| Compound | Symmetry | measured | Method | Result |
|---|---|---|---|---|
| triclinic copper tungstate | P-1, triclinic | - | r2SCANh | isotropic shear modulus 59.5 GPa; isotropic Young's modulus 154 GPa; isotropic Poisson's ratio 0.291; elastic constant C11 201 GPa; elastic constant C12 112 GPa; elastic constant C13 111 GPa |
| Ti2Ag | I4/mmm, tetragonal | a = 2.96, c = 11.85 Å (MoSi2 type (C11b), converted to the accepted unit cell) | revPBE | lattice constant a 2.965 Å; lattice constant c 12.127 Å |
| ZrGeTe4 | Cmc21, orthorhombic | - | DFT-PBE | formation energy -0.52 eV/atom |
| CsTi3Bi5 | P6/mmm | - | B3LYP | volume 34.0 Å³/atom |